First-principles data

gaseous BCl3(OH2)⁻, doublet, in loosely held pieces, anion of: aquatrichloroboron by ωB97X-D3(BJ) → charge on the B atom from Hirshfeld population analysis (HPA) 0.07 e, Hirshfeld q_min(Cl) -0.30 e, most positive Hirshfeld charge on a single Cl atom -0.26 e, net Hirshfeld spin population at the B site 0.02, lowest spin population on an individual chlorine atom from Hirshfeld analysis 0.00, highest Cl Hirshfeld spin population 0.01